Calculated properties

formula  space group  functional  ΔHf [eV per atom]
Sc2Zn2AlInO8  Cm  PBEsol  -2.4